Simulation summary

compound; case; theory; remark; lowest-energy charge state with the Fermi level at the valence-band maximum of orthorhombic HfO2 [e]; stable charge q for EF at the CBM of orthorhombic HfO2 [e]
interface-adjacent O vacancy for o-HfO2(100) on a-SiO2; site 0.3 Å inside orthorhombic HfO2, counted from interface 1, coordinated to 2 Hf and 1 Si; HISS; "one site in one model; shallow levels aren't counted"; 2; -2